DFT results

Ca2Pd2Cu (Immm) by optB88-vdW => near-Fermi-level density of states (DOS, window half-width ≈ 0.4 eV) 0.369 states/eV per atom